First-principles data

Within r2SCAN with HSE06 band edges + a polaron self-interaction correction, the Ga_Si defect in zircon (ZrSiO4) (remark: such peaks were too low in GaN; this method missed its lab check on levels) is found to have a photoluminescence peak energy for radiative recombination of a conduction-band electron with the defect in charge state 0 of 4.22 eV.